Computed values

Q: What does PBE give for Cr3ZrCN3 (P3m1) (on the lattice of Cr3RuCN3)?
A: The density of states within about 0.2 eV of the Fermi energy is 0.665 states/eV per atom.